According to SevenNet-l3i5 (machine-learned potential), rhombohedral AlBNP in R3m (biaxially strained by -1% in the (0001) plane) has an energy relative to the unstrained cell of 2.391 meV/atom and a mean in-plane stress, positive in tension of -3.373 GPa.